First-principles data

Cd-Ag-Ga compound Cd₆Ag₂Ga in P-3m1 by SOGGA → average volume per atom 19.0 Å³/atom